Calculated properties

PBEsol ΔSCF on r2SCAN+rVV10 geometries run on adsorbate-free Rh(111), surface Rh atom (bonded to 9 Rh, and to W of the adsorbate; level with the adsorbate-free surface's top heavy atom) beside reacted WCl6 (split into Cl5W (on Rh) and Cl (on Rh)), adsorption density 1.01 nm⁻² (remark: its lab check passed, but had no case like this; other products may be lower) finished: core-level Rh 3d5/2 binding energy (from the Fermi level, calibrated to one measured line) = 307.19 eV, core-level Rh 3d5/2 binding-energy shift (relative to the substrate's own line) = -0.03 eV